Computed values

We ran DFT (PBEsol) on CrPS2 (C2/m, No. 12) (remark: doubtful: it relaxed to a cell whose proportions differ from the given one's by over 8%) and found that its DOS within ~0.4 eV of EF is 0.601 states/eV per atom, its Hill shear modulus is 26.96 GPa, its Hill-averaged Young's modulus is 71.79 GPa, its ω_max(Γ) of the simulation cell is 353.2 cm⁻¹, its maximum site-projected spin moment is 2.449 Bohr magnetons and its isotropic Poisson ratio (VRH) is 0.331.